First-principles data

At the r²SCAN on HSE06 geometries level, a Ge substitutional on Al next to a S substitutional on N in AlN (charge +1, spin 1/2, about Cs symmetry, nucleus: Al with 4 N at 1.89 to 1.90 Å, 3.33 Å from the atom with the most spin) (remark: this charge is never the stable one; the isotropic part lacks core polarization) shows a ²⁷Al isotropic hyperfine coupling constant of 34.7 MHz and a ²⁷Al anisotropic hyperfine constant b (A∥ = a + 2b) of 2.53 MHz.

At the DD-PBE0 on HSE06 geometries level, a F substitutional on O next to a Hf substitutional on Al in sapphire (Al2O3) (charge -1, spin 1/2, about C1 symmetry, nucleus: Al with 5 O at 1.89 to 2.05 Å, 3.05 Å from the atom with the most spin) (remark: the isotropic part lacks core polarization) shows a ²⁷Al isotropic hyperfine coupling constant of -103 MHz and a ²⁷Al anisotropic hyperfine constant b (A∥ = a + 2b) of -3.10 MHz.